When a C atom (in C3H9Si; bonded to 3 H and Si; one of 3 alike) of the adsorbed product of the step C-H* + SiMe3(NMe2) → C-SiMe3* + HNMe2 on diamond(111), with one H on each top C atom (coverage 1.14 per nm²) is calculated with HSE06 ΔSCF on r2SCAN+rVV10 geometries (remark: its lab check passed, but had no case like this; the product may have lower forms), the C 1s BE (vs. E_vac of the adsorbate-free surface, one-point calibration to experiment) is 288.36 eV and the carbon 1s core-electron binding energy shift (ΔCEBE) from the same level in the substrate is 0.13 eV.
We ran DFT (r2SCAN) on substitutional boron on the gallium site complexed with a nitrogen interstitial in GaN (gallium mononitride) (charge +3, Cs symmetry, local vibrational mode: the 6th highest of 13) (remark: may lie within the host's longitudinal optical band) and found that its harmonic wavenumber is 755 cm^-1, its harmonic local-mode frequency with boron-10 substituted for the defect's boron-11 atom is 756 cm^-1 and its harmonic vibrational frequency with one ¹⁴N atom 1.45 Å from the defect's B replaced by ¹⁵N is 751 cm^-1.
When atomic I on Ir (111) pre-dosed with MeCp at 1.9 nm⁻² (simulation cell of 1.61 nm² in the surface plane) is calculated with r2SCAN+rVV10//rev-vdW-DF2 (remark: the same calculation in rev-vdW-DF2 missed its lab check on clean surfaces), the ΔE_ads (negative for stable adsorption) is -3.13 eV.
We ran r2SCAN ΔSCF on r2SCAN+rVV10 geometries on a C atom (bonded to 2 H and 2 C; one of 2 alike) of intact adsorbed (benzene)(1,3-cyclohexadiene)ruthenium on bare Ru(0001) (coverage 0.99 per nm²) (remark: not checked against measurements; partly dissociated, with a bond stretched by over 18%; the hole is probably overscreened in this small cell; a charge-transfer final state, so the main line may lie higher) and found that its core-level C 1s binding-energy shift (relative to C bonded to 2 H and 2 C in gaseous Ru(C6H6)(chd), after adding the adsorbate-free surface's work function) is 0.28 eV.
We ran r2SCAN on r2SCAN+rVV10 geometries on a surface Cu atom (bonded to 9 Cu, and to Ga and I of the adsorbate; level with the adsorbate-free surface's top heavy atom) beside reacted GaI3 (split into GaI (on Cu) and 2 × I (on Cu)) on clean Cu(111) (surface coverage 1.14 nm⁻²) (remark: other products may be lower) and found that its ground-state Bader charge of Cu is 0.02 e and its net Bader charge of the core-ionized copper atom, core-hole charge included is 0.52 e.
We ran optB88-vdW//rev-vdW-DF2 on the reaction Rh(acac)(cod)* → Rh(acac)* + cod* on Rh(211) precovered with 7.9 NH per nm² (1.78 nm² cell, acac: acetylacetonate, cod: 1,5-cyclooctadiene) (remark: the same calculation in rev-vdW-DF2 missed its lab check on clean surfaces' barriers; the surface itself rearranges; the path may rise further; only an estimate, as no saddle converged) and found that its E_TS − E_IS, with the adsorbed reactant as initial state is 1.61 eV and its transition-state energy referenced to the vapour-phase reactant is -0.03 eV.
When substitutional hafnium on the lanthanum site complexed with a lanthanum vacancy defect in hexagonal lanthanum sesquioxide in P-3m1 (charge -1, spin 1/2, about C1 symmetry, nucleus: La with 7 O at 2.35 to 2.77 Å, 2.5 Å from the atom with the most spin) is calculated with hybrid DFT (HSE06) (remark: this charge is never the stable one; not fully relaxed; the isotropic part lacks core polarization), the smallest-magnitude principal value of the ¹³⁹La hyperfine tensor is 19.8 MHz, the intermediate-magnitude principal value of the HFC tensor A(¹³⁹La) is 20.2 MHz and the principal ¹³⁹La hyperfine coupling of largest magnitude is 70.6 MHz.
When t-phase (P42/nmc) HfO2 with Ca dopants on 3.12% of cation sites and both compensating (1.56%) and uncompensated (1.56%) vacancies on the O sublattice (0 GPa, Hf31CaO62 quasirandom supercell, single configuration) is calculated with DFT (r2SCAN) (remark: the same calculation in r2SCAN+rVV10 missed its lab check; the tetragonal cell is distorted, and is tetragonal only on average), the one third of the trace of the static dielectric tensor at fixed strain is 34.5, the smallest principal static relative permittivity, strain-clamped is 21.9, the intermediate principal low-frequency dielectric constant at constant strain, ionic plus electronic is 37.3 and the ε_max^S (static, largest principal value) is 44.2.
When a vacant indium site near the boundary between the Al2O3 overlayer and arsenic-terminated In0.5Ga0.5As(001) (d = 5.4 Å from interface 2 into In0.5Ga0.5As, bottom As-terminated (001) face of In0.5Ga0.5As facing Al2O3, 4-fold As coordination) is calculated with TASK (remark: one site in one model; one charge is only metastable; the defect moves or rebonds away from this site; the same calculation in HSE06 missed its lab check), the E_t − E_v (+3/+2), In0.5Ga0.5As is -0.35 eV, the E_t − E_v (+3/+1), In0.5Ga0.5As is -0.36 eV and the E_t − E_v (+2/+1), In0.5Ga0.5As is -0.36 eV.
When the reaction SiH4* + Br* → SiH3* + HBr* on Si-terminated Mo3Si(110) precovered with 7.4 Br per nm² (1.35 nm² cell) is calculated with harmonic transition-state theory on optB88-vdW//rev-vdW-DF2 (remark: the same calculation in rev-vdW-DF2 missed its lab check on clean surfaces' barriers; the barrier may be too high, as the path starts above the reactants' lowest state; the layer rearranges into a higher form than its reference, and a lower one may exist; only an estimate, as no saddle converged), the log10(k_f/s⁻¹) at 200 °C, per site at unit coverages is -26.4, the log10(k_f/s⁻¹) at 300 °C, per site at unit coverages is -20.0 and the log10(k_f/s⁻¹) at 400 °C, per site at unit coverages is -15.4.
We ran HSE06 on r2SCAN geometries on an O atom (bonded to 3 In and 1 Zn at 2.09 to 2.18 Å) in amorphous In-Zn mixed oxide with a molar In-to-Zn ratio of 2:1 (quenched structure 8, no defects) (remark: such values missed their lab check; a learned potential made the glass) and found that its ¹⁷O QCC (C_Q) is 2.70 MHz.
We ran harmonic transition-state theory on RPBE//rev-vdW-DF2 on the reaction CHCN* → CH* + CN* on Hf/N-terminated HfN(100) (remark: the barrier may be too low, as DFT didn't follow the whole path) and found that its log10 of the forward rate constant in s⁻¹ at 200 °C is -13.9, its log10 of the forward rate constant in s⁻¹ at 300 °C is -9.1, its log10 of the forward rate constant in s⁻¹ at 400 °C is -5.8 and its log10 k_b (s⁻¹ per site, unit coverages) at 300 °C is 3.4.
We ran r2SCAN+rVV10 on the band of the Si-O stretch of OH bonded to Si (mixed with the bend of OH bonded to Si; motion of the slab's own bonds; the lower in wavenumber of 2 such; 3 modes per cell) at the reacting site before the step O-SiMe3* + [AlMe2(OiPr)]2 → O-Al2Me3(OiPr)2* + SiMe4 (earlier: SiMe3(NMe2) binds at O-H and loses NMe2 as HNMe2) on low-cristobalite SiO2(101) (single-silanol coverage: 4.9 nm⁻²) (lateral cell size 1.6 nm²) (remark: such values missed their lab check in r2SCAN+rVV10) and found that its lowest harmonic frequency in the band is 893 cm^-1 and its harmonic frequency ω of the band's highest-frequency mode is 912 cm^-1.
When near-interface N_O in an a-Al2O3/a-In3GaZn2O8 stack (6.9 Å into the amorphous In3GaZn2O8 from interface 1, at a site bonded to 1 Ga + 1 In + 2 Zn, Fermi level at the VBM of amorphous In3GaZn2O8, against N2 molecules and O2 molecules) is calculated with DFT (r2SCAN) (remark: one site in one model; not checked against measurements), the defect formation energy in charge state 0 is 4.47 eV and the defect formation energy in charge state -1 is 4.83 eV.
When an O atom (neighbours Ga at 1.83 Å (which has 4 O), Zn at 1.95 Å (4 O), In at 2.08 Å (6 O); 1.52 Å from the defect) at an O vacancy (charge +2; the missing O was bonded to 2 In and 1 Ga; nearest metals Ga at 2.2 Å, In at 2.3 Å, In at 2.4 Å, Zn at 3.0 Å and In at 3.0 Å) in amorphous In-Ga-Zn oxide (In:Ga:Zn = 4:1:1) (1 eV broadening, energy scale calibrated to ZnO's measured peak) is calculated with r2SCAN with half a core hole (remark: not checked against measurements; a learned potential made the glass; includes a lasting rearrangement of the glass), the oxygen K-edge photoabsorption cross section at peak 1 of 3 is 1.27 Mb, the O K-edge XAS intensity at the top of peak 2 of 3 (as a cross section) is 0.58 Mb and the O K-edge absorption cross section at the 3rd of 3 peaks is 0.56 Mb.
When the etch step (*Si)(*SiH)2Si• + CHF3(g) → (*Si)(*SiH)2SiF + CHF2(g) (the dangling bond taking F from CHF3) on H-covered Si(110) with one adatom bound to each topmost Si (periodic slab with a lateral area of 1.25 nm²) is calculated with HSE06-D3(BJ)//r2SCAN+rVV10 (remark: its k-points omit Γ, so the gap may be too wide), the lowest unoccupied energy level of the slab relative to vacuum after the reaction step and removal of any gaseous product is -3.18 eV.